Computed values

formula, space group, system, theory, remark, result
Y2ZnS4, No. 62, "(110)-oriented surface, terminated by 2 S over ZnS2, from the bulk band edges", DFT (r2SCAN), -, E_vac − E_VBM 6.66 eV
Mg4RhIrGe2, P-6m2, "(10-10) surface, ending in Mg2Rh over Mg2Ir", DFT (r2SCAN), -, work function 3.60 eV
SrCa2Se3, P-3m1, "Pr on Ca's site, in the growth that favours it most", r2SCAN+rVV10 with HSE06 band edges, -, formation energy with the Fermi level at midgap -0.73 eV
ordered ZnSnAs0.5P1.5, No. 5, Al-for-Sn substitution, r2SCAN with HSE06 band edges, -, (0/-) CTL above the VBM 0.02 eV; (0/-) CTL below the CBM 1.37 eV
fergusonite LuNbO4, -, "F-for-O substitution, at (0.17, 0.29, 0.66), Wyckoff 8f", r2SCAN with HSE06 band edges, further charges may be stable, "ZPL for capture of a valence-band hole (initial charge state 0) 4.03 eV; lattice relaxation energy for hole capture by the 0 charge state 0.86 eV; ⟨ħω⟩ (h⁺ capture, initial q = 0) 77 meV; Huang–Rhys factor (lower bound) for hole capture in the 0 charge state 11.1; classical hole capture barrier (q = 0) 2.94 eV; vertical emission energy for radiative hole capture by the 0 state 3.17 eV"
GaAs, -, "vacancy-assisted diffusion of substitutional Sc on Ga sites, charge state -3", DFT (r2SCAN), this method missed its lab check, Em (3D) 2.04 eV
Y3Co, No. 62, "(010)-oriented surface, terminated by Y over YCo", DFT (r2SCAN), -, outward displacement of the outermost Y atoms relative to the slab centre -0.20 Å
CuGa0.125B0.875Se2, No. 122, random-alloy phase, DFT (r2SCAN), -, E_form -0.22 eV/atom